DFT results

monoclinic Cu<sub>2</sub>SiS<sub>3</sub> / r2SCAN / nearest neighbours (Si–S): 2.10 Å / nearest neighbours (Cu–S): 2.27 Å
Pu<sub>3</sub>Si<sub>2</sub> (P2<sub>1</sub>/c, no. 14) / r2SCAN / nearest neighbours (Si–Si): 2.41 Å / nearest neighbours (Pu–Si): 2.98 Å
Sn<sub>2</sub>P<sub>2</sub>S<sub>6</sub> (Pc, no. 7) / r2SCAN / strongest infrared line: 591 cm-1 / strongest infrared line's intensity: 538 km/mol / total infrared intensity: 3928 km/mol / highest polar longitudinal frequency: 612 cm-1
Lu(SeO<sub>3</sub>)Cl (Pnma, no. 62), at 600 K / r2SCAN / median free path (heat carriers): 8.7 nm / median speed (heat carriers): 2.2 km/s / median lifetime (heat carriers): 3.2 ps